DFT results

NiGeSe<sub>3</sub> [C2/m], at 600 K by r²SCAN+rVV10 → third-order force as a percentage of the second-order force for classical thermal displacements 25, percentage contribution of four-phonon processes to the scattering of heat-carrying phonons 23, percentage contribution of tunneling to thermal conductivity 3
potassium manganese bromide (K<sub>4</sub>MnBr<sub>6</sub>) [R-3c], at 300 K by r²SCAN+U+rVV10 → third-order force as a percentage of the second-order force for classical thermal displacements 29, percentage contribution of four-phonon processes to the scattering of heat-carrying phonons 12, percentage contribution of tunneling to thermal conductivity 38
magnesium mercury telluride (MgHgTe<sub>2</sub>) [P-4m2], at 300 K by r²SCAN+rVV10 → third-order force as a percentage of the second-order force for classical thermal displacements 26, percentage contribution of four-phonon processes to the scattering of heat-carrying phonons 35, percentage contribution of tunneling to thermal conductivity 5
TeSe<sub>2</sub> [C2], at 300 K by r²SCAN+rVV10 → third-order force as a percentage of the second-order force for classical thermal displacements 20, percentage contribution of four-phonon processes to the scattering of heat-carrying phonons 8, percentage contribution of tunneling to thermal conductivity 2